Computed values

With r2SCAN, we obtain for extra H atom at an interstitial site near the amorphous HfO2/amorphous SiO2 interface (3.8 Å from interface 1 in a-HfO2, bonded to 1 O for q = +1 and to 3 Hf for q = -1) (remark: one site in one model; the same calculation in HSE06 missed its lab check) a +1/-1 CTL referenced to the VBM of amorphous HfO2 of 3.11 eV.
Calculations on a-HfO2/a-Al2O3 interface with a nearby oxygen vacancy (layer: amorphous Al2O3, distance from interface 2: 3.1 Å, bonded atoms: 3 Al) with TASK (remark: one site in one model; a metastable level in HSE06; the defect moves or rebonds away from this site; not converged with the cell's size; a lower structure may be missing; the same calculation in HSE06 missed its lab check) yield a +2/+1 CTL referenced to the VBM of amorphous HfO2 of 3.89 eV.